Computed values

Compound, Space group, System, Functional, Result
PdAu6, P4/mmm, -, r²SCAN, lattice parameter a 3.995 Å; unit cell dimension c 8.091 Å
AlB2-type ZrB2, P6/mmm, "Fe substituting for Zr, 1 in 8", r²SCAN, lattice parameter a 3.141 Å; unit cell dimension c 3.544 Å; mean distance between the dopant and its 12 nearest neighbours 2.515 Å; change in cell volume per atom -1.869 %
NbNiGe, I4/mmm, -, r²SCAN, lattice parameter a 3.635 Å; unit cell dimension c 12.95 Å
ordered NbAs0.5P0.5, Pc, "titanium on the niobium site (next to 1 As and 5 P), 1/16 substitution", PBEsol, lattice parameter a 4.783 Å; lattice parameter b 9.544 Å; unit cell dimension c 6.202 Å; mean distance between the dopant and its 6 nearest neighbours 2.540 Å; change in cell volume per atom -0.166 %
NbAu2, Cmcm, "lithium on the gold site, 1/24 substitution", r²SCAN, lattice parameter a 8.572 Å; lattice parameter b 5.034 Å; unit cell dimension c 4.803 Å; mean distance between the dopant and its 12 nearest neighbours 2.873 Å; change in cell volume per atom -0.457 %
Y4N3, Pm-3m, "carbon on the nitrogen site, 1/24 substitution", r²SCAN, lattice parameter a 4.908 Å; mean distance between the dopant and its 6 nearest neighbours 2.460 Å; change in cell volume per atom 0.517 %
B2 VRu, -, "nickel on the vanadium site, 1/16 substitution", r²SCAN, lattice parameter a 2.981 Å; mean distance between the dopant and its 8 nearest neighbours 2.635 Å; change in cell volume per atom -0.539 %
B3NPAs, Cm, -, r²SCAN, lattice parameter a 5.848 Å; lattice parameter b 2.945 Å; unit cell dimension c 7.671 Å; crystal density 3.855 g/cm^3; avg. NN distance r_NN 1.756 Å; β (conventional cell) 96.50 °
In5P3AsSb, Cm, -, HSE06, lattice parameter a 14.21 Å; lattice parameter b 4.292 Å; unit cell dimension c 10.52 Å
Fe5Ni6Cu, Cmmm, -, PBEsol, lattice parameter a 3.507 Å; lattice parameter b 10.56 Å; unit cell dimension c 6.997 Å
L21 NbCo2Al, -, "tin on the niobium site, 1/8 substitution", r²SCAN, lattice parameter a 5.936 Å; mean distance between the dopant and its 8 nearest neighbours 2.605 Å; change in cell volume per atom 0.309 %
Ta3W3Mo2, Amm2, -, r²SCAN, lattice parameter a 4.526 Å; lattice parameter b 9.081 Å; unit cell dimension c 6.409 Å